Calculated properties

Formula; Space group; System; expt.; Method; Result
Zn2GeSe4(101) surface; I-42m; -; -; the study of adsorption in HSE06+D4 (starting from r2SCAN's structures); HSE06-D4 adsorption energy of CO -0.48 eV
tantalum palladium boride Ta44PdB90; C2/m; -; -; r²SCAN; magnetization M 0.00 μB per atom
perovskite-type LuRh3B; -; -; -; r²SCAN; "elastic shear modulus 100 GPa; Young's modulus of elasticity 259 GPa"
cubic ScF3; -; non-spin-polarized; ScF3 (Pm-3m): density 2.5 g/cm³, cohesive energy 5.86 eV per atom (heats of formation); r2SCAN+rVV10; "mass density 2.60 g/cm^3; energy of cohesion 5.99 eV atom⁻¹"
InAsO3; Pnma; -; -; lattice dynamics at Γ (perturbation theory in HSE06+D3, with r2SCAN's k-mesh correction); "minimum optical phonon frequency at q = 0 88 1/cm; maximum zone-center phonon frequency without the nonanalytic correction 738 1/cm"
palladium rhodium oxide PdRhO2; R-3m; (01-12) slab; -; r²SCAN; E_surf 1.23 J/m²
thulium cobalt germanide TmCoGe; Pnma; -; -; GGA-PBEsol; mean atomic volume 16.2 Å3/atom
BaAlBO4; Cm; Cr_Al; -; r2SCAN, against HSE06's band edges; "depth of the donor charge transition level from the CBM 2.82 eV; acceptor transition level relative to the valence band maximum 4.13 eV; ionization energy of the deepest defect level, measured from the nearer band edge 2.82 eV"